Calculated properties

PdPtZr2 (Amm2, orthorhombic) by DFT-r2SCAN → interband contribution to ε_2 at 0.5 eV 61, interband contribution to ε_2 at 0.75 eV 54, interband contribution to ε_2 at 1 eV 41, interband contribution to ε_2 at 1.25 eV 34, interband contribution to ε_2 at 1.5 eV 28, interband contribution to ε_2 at 2 eV 18
AgCdF6La (P4_2nm, tetragonal) by r2SCAN shifted to the HSE06 gap → static refractive index n(0) 1.52, ion-clamped dielectric constant 2.32, n(589 nm) 1.54, long-wavelength birefringence 0.026, Δn at 589 nm 0.027, Abbe number 63
Ir3La6Sb (P2_1/m, monoclinic) by DFT-r2SCAN → number of 5d electrons per lanthanum atom in filled states 2.1, occupied La 5d band centre relative to E_F -2.30 eV, number of 4f electrons per lanthanum atom in filled states 0.2, occupied La 4f band centre relative to E_F -2.22 eV, number of 5d electrons per iridium atom in filled states 8.0, occupied Ir 5d band centre relative to E_F -2.68 eV
CCaFe2Ga2 (P4/mmm, tetragonal) by DFT-r2SCAN → intraband plasma frequency 2.52 eV, square root of the mean-square Fermi velocity 3.52 ×10⁵ m/s, ρλ 29.9 ×10⁻¹⁶ Ω m², plasma frequency along the direction where it is lowest 2.32 eV, maximum plasma frequency 2.61 eV, ρλ along the most favorable axis 28.5 ×10⁻¹⁶ Ω m²
BaBiF7Zn (P2_1/c, monoclinic) by DFT-r2SCAN → splitting of the top two valence bands 0.00 eV
MoNb6 (C2/m, monoclinic) by DFT-r2SCAN → spectral width of the indefinite-permittivity range 0.00 eV, mean imaginary dielectric constant ε₂ due to interband transitions at wavelengths of 800 to 2500 nm 30
LaNi2AsN (Cmcm) by DFT-r2SCAN → bulk modulus 148 GPa
BaBi2Mg2 (P-3m1, trigonal) by r2SCAN+rVV10 → calculated volume deformation potential of the minimum direct band gap -3.87 eV, bulk modulus 36.8 GPa